DFT results

SG4 run on HfNbTi3C5 (space group R3m, #160) finished: average DOS within approximately ±0.4 eV of the Fermi level = 0.227 states/eV per atom
DFT-HSE06 run on MgIn7 (space group Fm-3m), Cd substituting for Mg, 1 in 4 (remark: doubtful) finished: average DOS within approximately ±0.4 eV of the Fermi level = 0.477 states/eV per atom